| compound | symmetry | case | functional | distance of the iron atom from its nominal lattice position [angstrom] |
|---|---|---|---|---|
| cubic BAs | F-43m | Fe on B's site, charge +1 | DFT-r2SCAN | 0.00 |